NaC6 (sodium carbide) (space group R-3m, No. 166) by DFT (r2SCAN) → shear modulus 94 GPa, Young's modulus 227 GPa
zinc diarsenide (space group P41212, No. 92) by r2SCAN+rVV10 → shear modulus 36 GPa, Young's modulus 90 GPa
intermetallic Pd2AuCd (space group P4/mmm, No. 123) by DFT (r2SCAN) → shear modulus 41 GPa, Young's modulus 112 GPa
Ni3GaGe2 (nickel gallium germanide) (space group P6/mmm, No. 191) by DFT (PBEsol) → shear modulus 71 GPa, Young's modulus 185 GPa